{"formula": "Ba₂SmFe₃O₈", "sg": "P4/mmm", "xc": "r2SCAN+U", "ΔE_f [eV per atom]": -2.55}
{"formula": "CsSnBr3", "sg": "P-1", "xc": "DFT (r2SCAN)", "ΔE_f [eV per atom]": -1.35}
{"formula": "CeMg₂Si₂", "sg": "P4/mmm", "xc": "DFT (r2SCAN)", "ΔE_f [eV per atom]": -0.48}
{"formula": "LiTaOF₄", "sg": "C2/m", "xc": "r2SCAN+rVV10", "ΔE_f [eV per atom]": -3.38}
{"formula": "K3BAs2", "sg": "C2/c", "xc": "DFT-PBE", "ΔE_f [eV per atom]": -0.36}
{"formula": "C₂H₉N₅Cl₂", "sg": "P2₁/c", "xc": "r2SCAN+rVV10", "ΔE_f [eV per atom]": -0.46}
{"formula": "Sm₂ReOs₃", "sg": "P6₃/mmc", "xc": "DFT-PBE", "ΔE_f [eV per atom]": -0.15}
{"formula": "vanadium dioxide(B)", "sg": "C2/m", "xc": "DFT-PBE", "ΔE_f [eV per atom]": -2.37, "observed": "VO2 (α): formation enthalpy -713.7 kJ/mol (298 K)"}